DFT results

interstitial O in amorphous Ga2O3 (at a site where it rests at charge 0 as a peroxide ion, with O bonded to Ga at 2.07 Å, Ga at 2.08 Å, and O bonded to Ga at 1.92 Å, Ga at 1.96 Å, Fermi level at the conduction band minimum, against ½O2) was studied in DFT-HSE06 (remark: a learned potential made the glass; not checked against measurements, and a related check on crystals missed; a single hole may be bound too weakly; one site in one model), where its formation energy (charge -1) equals -0.34 eV.
Within DFT-r2SCAN, Ti (P63/mmc) (in shear on (0001) along [1-100], other stresses relaxed) (remark: in r2SCAN the structure is unstable, or nearly so, even before it's strained) is found to have a strain normal to the plane (at 19.2% shear strain) of 0.4 %, a strain normal to the plane (at 20.1% shear strain) of 0.4 % and a strain normal to the plane (at 21% shear strain) of 2.0 %.
the dissociation of adsorbed CH3C(C)CH3 into adsorbed CH3C(C)CH2 and H on Ir(111) was studied in harmonic transition-state theory on RPBE//rev-vdW-DF2, where its log10 of the forward rate constant in s⁻¹ (200 °C) equals 4.3, its log10 of the forward rate constant in s⁻¹ (300 °C) equals 5.7, its log10 of the forward rate constant in s⁻¹ (400 °C) equals 6.8 and its log10 of the backward rate constant in s⁻¹ (300 °C, per site at unit coverages) equals 6.4.
Within RPBE-D3//r2SCAN+rVV10, tBuCOOH adsorbed on Si0.5Ge0.5(100)-(2×1), with one H on each dimer atom (coverage 0.82 per nm², reacted: C5H11O2 (with H from the surface, on Si)) (remark: not checked against measurements; one random arrangement of the alloy; other products may be lower) is found to have a reactive adsorption energy from the gas (negative if exothermic) of -0.92 eV.
wurtzite Al0.75Sc0.25N with Ca on 8.33% of the cation sites and Zr on 8.33% of the cation sites (stress-free, one quasi-random Al28Sc12Zr4Ca4N48 cell, single domain) was studied in DFT-r2SCAN (remark: not checked against measurements), where its elastic constant C11 equals 272 GPa, its elastic constant C12 equals 143 GPa, its elastic constant C13 equals 126 GPa, its elastic constant C33 equals 192 GPa and its elastic constant C44 equals 92 GPa.
Within ωB97M-V/SMD//B3LYP-D4, the reaction of the TiO2 model cluster Ti(OH)3-OTi(OH)3 with two molecules of HF in water that breaks the Ti–O bond (3 further explicit waters, etchant at 1 mol/L, its parts already together, a path on which the metal first binds the new group) (remark: this method missed its lab check; includes the metal's uptake of water; the metal may hold too few waters; forms with a further bridge, which can be much lower, were left out) is found to have an electronic energy of the reactant complex relative to the separated reactants of -82.9 kJ/mol, an electronic energy of the first transition state relative to the separated reactants (Ti-F forms) of -56.8 kJ/mol, an electronic energy of the first intermediate relative to the separated reactants (with the bond whole and a new group other than water on the metal) of -61.3 kJ/mol, an electronic energy of the second transition state relative to the separated reactants (2 H transfers) of -59.9 kJ/mol, an electronic energy of the second intermediate relative to the separated reactants (with the bond whole and a new group other than water on the metal) of -123.6 kJ/mol and an electronic energy of the third transition state relative to the separated reactants (Ti-F forms and 2 H transfers) of -88.5 kJ/mol.
Within ωB97M-V//ωB97X-D3(BJ), the gas-phase dissociative electron attachment e⁻ + NiCp(allyl) → NiCp + allyl⁻ (remark: not checked against measurements) is found to have a thermochemical threshold energy at 0 K of 2.33 eV.
an adlayer of atomic C on Si-terminated IrSi(011) (axes b < a < c) (1.57 nm² cell) was studied in optB88-vdW//rev-vdW-DF2 (remark: not checked against measurements; the surface itself rearranges; lies above a mixture of thinner and denser layers in rev-vdW-DF2), where its mean formation energy per adsorbate (7.6 per nm², against CH4(g) and H2(g)) equals 2.90 eV.
Within transition-state theory on HSE06-D3(BJ)//r2SCAN+rVV10 (no better than guessing on published processes), the initial uptake of GeCl4 with no inhibitor on bare Si(100), with buckled dimers (p(2×2)) versus amorphous Si3N4 with 4.3 NH2 and 4.3 NH per nm² (precursor at 10 Pa) (remark: r2SCAN+rVV10 missed its lab check on sticking probabilities; first steps on ideal surfaces, not a film's selectivity; one patch of a glass that a learned potential made; the slab has a lower form; this approach missed its lab check on selectivity; uptake on bare Si may be too low) is found to have a log10 of the uptake rate on bare Si over that on Si3N4 (400 °C) of 1.1, a log10 of the uptake rate on bare Si over that on Si3N4 (500 °C) of 1.2 and a log10 of the uptake rate on bare Si over that on Si3N4 (600 °C) of 1.3.
single Mo atom on free-standing ML 1H-MoSe2 with a pair of nearest-neighbour vacant Se columns (where it lands) was studied in r2SCAN+rVV10, where its Bader charge of Mo equals 0.55 e, its Hirshfeld moment of Mo equals 0.29 μB, its net spin moment equals 0 μB, its shortest Mo-Mo distance equals 2.44 Å and its shortest Mo-Se distance equals 2.50 Å.
Within B3LYP-D4/C-PCM with no outer waters, the monocation [Ru(C3H4N2)(OH)(H2O)4]⁺ in water solution (octahedral, singlet, ligand bound by 1 ring N, protonated at ring N; ligand, in any protonation state: pyrazole) is found to have a O-H bond length of the most positive H of 0.972 Å, a zero-point energy of 489.1 kJ/mol and a coordination number of Ru of 6.
An inhibitor layer of CF3C2H4SH (bound by CF3C2H4SH + NH2* → C3H4SF3* + NH3) on a-Si3N4 slab terminated by NH2 (4.3 nm⁻²) and NH (4.3 nm⁻²) (1.16 nm² cell) was studied in rev-vdW-DF2//r2SCAN+rVV10 (remark: r2SCAN+rVV10 missed its lab check on layers' densities and losses; one patch of a glass that a learned potential made; the slab has a lower form; this layer may not form), where its reaction energy per added molecule (from 0 to 0.9 per nm²) equals -0.42 eV, its reaction energy per added molecule (from 0.9 to 1.7 per nm²) equals -0.35 eV, its reaction energy per added molecule (from 1.7 to 2.6 per nm²) equals -0.37 eV, its reaction energy per added molecule (from 2.6 to 3.4 per nm²) equals 0.01 eV and its reaction energy per added molecule (from 3.4 to 4.3 per nm²) equals 0.48 eV.
The reaction Si-C + H2O → Si-OH + H-C of one molecule with one Si-C bond in SiOCN (amorphous, 11 at% H, model formula Si40O40N18C10H14) (at one 1.88 Å bond picked as typical, with the attacked Si bonded to 2 O, 1 N and 1 C, and the leaving C to 4 Si at angles of 105°, 111° and 122° to the bond) was studied in r2SCAN on r2SCAN+rVV10 geometries (remark: the same calculation in r2SCAN+rVV10 missed its lab check on reaction energies; the glass is a bond-switching model; other bonds change too), where its reaction energy (from the free gas and the empty glass, negative if favourable) equals -0.08 eV.
The reaction RuO4 → RuO3* + O* at a full inhibitor layer of acetylacetone (enol) (bound by Hacac → C5H7O2* + ½ H2; 3.4 per nm²) on bare (100) face of TiN (1.78 nm² cell, gas at 10 Pa) was studied in transition-state theory on r2SCAN+rVV10 (remark: not checked against measurements; each molecule is taken to wait as the bound ion; from a constrained structure, not a true saddle; the rate leaves out the wait in a deeper state, so may be far too fast; the top may be a constrained point on the way into the layer; with estimated vibrations), where its log10 of the reverse rate constant in s⁻¹ (250 °C) equals -11.1 and its log10 of the reaction probability per collision (250 °C) equals 0.0.
H in an interstitial position next to a Zr atom occupying a Hf lattice site in monoclinic HfO2 (P21/c) (net spin 1 μB at charge 0 and 0 μB at charge -1, in a metastable form at charge 0) was studied in DFT-r2SCAN (remark: one charge is never the lowest (negative U); such barriers missed their lab check, and real ones can be far lower), where its classical capture barrier from the configuration-coordinate curves (electron capture at charge 0) equals 0.10 eV and its Marcus capture barrier (electron capture at charge 0) equals 0.14 eV.
Within DFT-r2SCAN, an O atom (bonded to 2 In, 1 Ga and 1 Zn; 2.94 Å from the defect) at interstitial H (charge +1; as a hydroxyl; nearest metals Ga at 2.5 Å, In at 2.5 Å, In at 2.5 Å, Zn at 2.7 Å and In at 3.3 Å) in In-Ga-Zn oxide (amorphous, 4:1:1 metal atomic ratio) (remark: such values missed their lab check; a learned potential made the glass; the sign means little, as η is near 1) is found to have a quadrupole coupling C_Q of ¹⁷O of 2.95 MHz and a field-gradient asymmetry η of 0.98.
one added water molecule (whole or as two hydroxyls) in amorphous In-Zn oxide (In:Zn = 1:3) (at a site beside a void where it rests at charge 0 as two hydroxyls, with O bonded to Zn at 1.95 Å, In at 2.12 Å, and O bonded to Zn at 1.94 Å, Zn at 2.03 Å, In at 2.24 Å, Fermi level at the conduction band minimum, against water vapour) was studied in HSE06 (relaxed in HSE06) (remark: a learned potential made the glass; not checked against measurements, and a related check on crystals missed; without dispersion; one site in one model), where its formation energy (charge 0) equals -0.53 eV.
Within r2SCAN+rVV10, wz-Ga0.75Sc0.25N with a cation-site In concentration of 16.7% (stress-free, one quasi-random Ga28Sc12In8N48 cell, single domain) (remark: this method missed its lab check) is found to have a piezoelectric constant d33 of 10.1 pm/V, a piezoelectric constant d31 of -4.2 pm/V, a piezoelectric constant d15 of -4.2 pm/V and a piezoelectric constant d33,f of a clamped film (along c) of 6.07 pm/V.
An O atom (bonded to 2 Ga and 1 Zn; 2.83 Å from the defect) at an O vacancy holding one H (charge -1; as H on metal; the missing O was bonded to 1 Ga and 3 Zn; nearest metals Zn at 2.0 Å, Ga at 2.0 Å, In at 2.1 Å, Zn at 2.8 Å and Ga at 2.9 Å) in a-InGaZnO4 model prepared by cooling at 3 K/ps was studied in LAK on r2SCAN geometries (remark: such values missed their lab check; a learned potential made the glass; metals trap two of the electrons, and in HSE06 such forms are almost never as stable as charge +1), where its quadrupole coupling C_Q of ¹⁷O equals 4.56 MHz.
gaseous LuMe (name: methyllutetium) was studied in ωB97M-V//ωB97X-D3(BJ), where its ground-state spin multiplicity equals 1.
The reaction [C8H17S]* + Hf(NMe2)4 → NMe2* + [C8H17S]Hf(NMe2)3 (Hf(NMe2)4 = tetrakis(dimethylamido)hafnium) at a full inhibitor layer of 1-octanethiol (bound by OctSH → C8H17S* + ½ H2; 6.1 per nm²) on bare copper(111) (1.48 nm² cell, gas at 10 Pa) was studied in transition-state theory on optB88-vdW//r2SCAN+rVV10 (remark: not checked against measurements; a surface atom is drawn up, over an unknown barrier; an inhibitor lifts off the surface, over an unknown barrier; from a constrained structure, not a true saddle; with estimated vibrations), where its log10 of the rate constant of the reaction from the adsorbed state in s⁻¹ (250 °C) equals -27.3.
Within PW6B95-D3(BJ)//ωB97X-D3(BJ), an intermediate in the gas-phase ligand-exchange reaction CuCl + Al(CH3)3 → Cu(CH3) + Al(CH3)2Cl (singlet, with both the old and the new bonds) (remark: not checked against measurements) is found to have an enthalpy at 298 K relative to the separated reactants of -153.5 kJ/mol.
The etch step *PtF4 + *F → PtF5(g) (the Pt is an adatom, and takes F from the terrace) on Pt(111) with 0.9 F per nm² on its terrace (1.07 nm² cell) was studied in RPBE//r2SCAN+rVV10 (remark: not checked against measurements; its electronic state is in doubt), where its activation barrier (from the start of the path) equals 0.90 eV and its reverse barrier (from the adsorbed products) equals 0.59 eV.
Within harmonic transition-state theory on RPBE//rev-vdW-DF2, the reaction Ti(CH3NCH2)(N(CH3)2)Cl2* → Ti(N(CH3)2)Cl2* + CH3NCH2* on Al-terminated γ-TiAl(110) is found to have a log10 of the forward rate constant in s⁻¹ (200 °C) of 8.4, a log10 of the forward rate constant in s⁻¹ (300 °C) of 9.4, a log10 of the forward rate constant in s⁻¹ (400 °C) of 10.1 and a log10 of the backward rate constant in s⁻¹ (300 °C, per site at unit coverages) of 8.2.
a pseudomorphic V film on Al(111) (1 monolayer) was studied in r2SCAN+rVV10, where its work function equals 4.16 eV, its shortest distance from the first layer to substrate Al equals 2.69 Å, its magnitude of the top layer's Hirshfeld spin moment per atom equals 2.33 μB and its top layer's d-band centre relative to the Fermi level equals 0.56 eV.
Within r2SCAN ΔSCF on r2SCAN+rVV10 geometries, an O atom (in C10H12HfLaO3; bonded to Hf and La; accepting an H bond from O) of the adsorbed product of the step Hf-O-H* + LaCp3 → Hf-O-La(C5H5)2* + CpH (earlier: HfCl4 binds at O-H and loses Cl as HCl, then H2O replaces the grafted group's Cl with OH, releasing HCl (three times)) on α-cristobalite SiO2(101) slab with single (Q3) silanols at a coverage of 4.9 nm⁻² (coverage 0.61 per nm²) (remark: its lab check passed, but had no case like this; the product may have lower forms) is found to have a core-level O 1s binding energy (from the vacuum level of the adsorbate-free surface, calibrated to one measured line) of 535.51 eV, a core-level O 1s binding-energy shift (relative to the substrate's own line) of -2.46 eV, an initial-state part of the O 1s shift (relative to the substrate's own line) of -1.14 eV and a final-state (screening) part of the O 1s shift (relative to the substrate's own line) of -1.32 eV.
a Ge dangling bond (backed by three Ge) with added H near the interface of GeO2 on Ge(001) (model 2) (2.3 Å into the Ge from interface 1) was studied in DFT-HSE06 (remark: one site in one model; a lower structure may be missing; not checked against measurements), where its passivation reaction energy (negative if exothermic) exchanging atoms with H2 molecules (Fermi level at mid-gap of Ge) equals -0.51 eV.
the gas-phase dissociative ionization e⁻ + Rh(C5Me5)(C2H4) → Rh(C5Me5) + C2H4⁺ + 2 e⁻ was studied in r2SCAN-D4//ωB97X-D3(BJ) (remark: not checked against measurements), where its thermochemical threshold energy at 0 K equals 12.45 eV.
Within scalar-relativistic r2SCAN, the Te + Bi system (two neutral atoms in free space) (lowest electronic state found, relative to the separate atoms) (remark: not checked against measurements; lacks spin-orbit coupling, which matters here) is found to have an interaction energy (1.2 Å apart) of 161.9 eV, an interaction energy (1.3 Å apart) of 107.3 eV, an interaction energy (1.4 Å apart) of 71.88 eV, an interaction energy (1.5 Å apart) of 48.28 eV, an interaction energy (1.6 Å apart) of 32.20 eV and an interaction energy (1.8 Å apart) of 13.29 eV.
Within PBEsol ΔSCF on r2SCAN+rVV10 geometries, an O atom (in CH3O2S; bonded to S, and to 2 Co of the surface) of reacted MeSO3H (split into CH3O2S (on Co) and OH (on Co)) on bare Co(0001) (coverage 1.19 per nm²) (remark: not checked against measurements; other products may be lower) is found to have a core-level O 1s binding-energy shift (relative to O bonded to S in gaseous MeSO3H, after adding the adsorbate-free surface's work function) of -2.29 eV.
an interstitial oxygen impurity at the [1-10]-axis Σ9 (221) symmetric tilt boundary in RuAl (CsCl prototype) (3.75 solute atoms per nm²) was studied in LAK + Landauer transport (remark: the same calculation in r2SCAN missed its lab check on pure metals' clean boundaries; may not be converged), where its specific resistance added to the clean boundary's equals 0.403 fΩ m², its specific resistance equals 1.30 fΩ m², its mean electron reflection probability equals 64.2 % and its Landauer conductance per area equals 0.4924 ×10¹⁵ S/m².
Within DFT-r2SCAN, H in an interstitial position in rhombohedral LaAlO3 (R-3c) (in its lowest form at each charge) (remark: not checked against measurements) is found to have a transition level above valence band (+1/-1) of 3.43 eV.